NaLiGeP2 (#10) was studied in r2SCAN, where its net moment equals 0.0 μB/atom.

FeCo2 (P-3m1) was studied in r2SCAN, where its net moment equals 2.2 μB/atom.

lead manganite (PbMnO3) (#186) was studied in r2SCAN+U, where its net moment equals 0.0 μB/atom.

carborundum (SiC) (#164) was studied in r2SCAN, where its net moment equals 0.0 μB/atom.

GdV2O4 (Fddd) was studied in r2SCAN+U, where its net moment equals 0.0 μB/atom.

Cd4OS3 (#31) was studied in r2SCAN, where its net moment equals 0.0 μB/atom.

Within HSE06+D3, discandium carbide (Sc2C) (#164) (remark: the magnetic order is undecided) is found to have a net moment of 0.0 μB/atom.

Within HSEsol, ordered In0.5Ga0.5Te (#140) is found to have a net moment of 0.0 μB/atom.

Within r2SCAN, LiTl2CrF6 (P-3m1) (remark: the magnetic order is undecided) is found to have a net moment of 0.3 μB/atom.

Within r2SCAN, Zr4O5F (P-42m) is found to have a net moment of 0.0 μB/atom.

ZnGa3Ge2Te2 (#5) was studied in r2SCAN+rVV10, where its net moment equals 0.0 μB/atom.

Within r2SCAN, CsSrH3 (Pm-3m) is found to have a net moment of 0.0 μB/atom.

Within r2SCAN, Al7O3N5 (#160) is found to have a net moment of 0.0 μB/atom.

Within r2SCAN+U, SrLaTiMoO6 (#7) is found to have a net moment of 0.0 μB/atom.

Ga4HfSn2GeO14 (#1) was studied in HSE06, where its net moment equals 0.0 μB/atom.

LiTiWO4 (#91) was studied in r2SCAN+U, where its net moment equals 0.0 μB/atom.

Within r2SCAN, CoOs2P6 (#2) is found to have a net moment of 0.0 μB/atom.

ordered PrDyBiO4Br0.5Cl0.5 (#99) was studied in HSE06 (remark: 4f moments left out), where its net moment equals 0.0 μB/atom.

iron(III) vanadate (FeVO4) (#109) was studied in r2SCAN+U, where its net moment equals 0.0 μB/atom.

Within PBEsol, HfTi2Nb3 (C2/m) is found to have a net moment of 0.0 μB/atom.

dititanium carbide (Ti2C) (#227) was studied in r2SCAN, where its net moment equals 0.0 μB/atom.

Gd2N (#164) was studied in r2SCAN, where its net moment equals 0.0 μB/atom.

Nb2VO6 (#136) was studied in r2SCAN+U+rVV10, where its net moment equals 0.0 μB/atom.

Within r2SCAN, Be2SiC2 (#137) is found to have a net moment of 0.0 μB/atom.